DFT results

crystal; space group; theory; volume [Å³/atom]
Y₃UBi₄ intermetallic; Pm-3m; PET-OMat-S (machine-learned potential); 32.1
RuIrO₄ (ruthenium iridium oxide); Cmmm; DFT-PBEsol; 10.4
SrBi2S6; P-31m; r²SCAN+D3(BJ); 27.6
Mo₂Sn₂Se₅S₃; Pm; r²SCAN+rVV10; 22.9